Computed values

At the PBEsol level, TbNi2Ge2 [I4/mmm] shows a mean linear thermal expansion at 300 K in the full quasi-harmonic approximation by PBEsol of 12.4 10⁻⁶/K and a share of the other modes' expansion at 300 K that stiffening modes cancel, by PBEsol of 0.0 %.
According to PBEsol, Mg2Ir5ZnB2 [P4/mbm] has a mean linear thermal expansion at 300 K in the full quasi-harmonic approximation by PBEsol of 8.8 10⁻⁶/K and a share of the other modes' expansion at 300 K that stiffening modes cancel, by PBEsol of 0.0 %.
At the PBEsol, fully quasi-harmonic level, Sc2BN [Cmcm] shows a mean linear thermal expansion at 300 K in the full quasi-harmonic approximation by PBEsol of 7.5 10⁻⁶/K.
According to PBEsol, fully quasi-harmonic, ScRu2Al [Fm-3m] has a mean linear thermal expansion at 300 K in the full quasi-harmonic approximation by PBEsol of 9.7 10⁻⁶/K.
According to PBEsol, LiGe [I41/a] has a mean linear thermal expansion at 300 K in the full quasi-harmonic approximation by PBEsol of 22.4 10⁻⁶/K, a share of the other modes' expansion at 300 K that stiffening modes cancel, by PBEsol of 0.0 % and a product of the bulk modulus at 0 K and the squared mean linear expansion at 300 K by PBEsol of 17.7 J/(m³ K²).
At the PBEsol level, CeCo12B6 [R-3m] shows a mean linear thermal expansion at 300 K in the full quasi-harmonic approximation by PBEsol of 7.1 10⁻⁶/K and a share of the positive part of the expansion at 300 K that modes with a negative Grüneisen parameter cancel, by PBEsol of 0.0 %.
According to PBEsol, Sr4LaRh6P6 [Im-3m] has a mean linear thermal expansion at 300 K in the full quasi-harmonic approximation by PBEsol of 11.0 10⁻⁶/K and a share of the other modes' expansion at 300 K that stiffening modes cancel, by PBEsol of 0.0 %.
According to PBEsol, Ca3Pd2Zn4Ga5 [Immm] has a mean linear thermal expansion at 300 K in the full quasi-harmonic approximation by PBEsol of 23.3 10⁻⁶/K, a share of the other modes' expansion at 300 K that stiffening modes cancel, by PBEsol of 0.0 % and a mismatch with 21 × 10⁻⁶/K of the mean linear thermal expansion at 300 K by PBEsol of 1.3 10⁻⁶/K.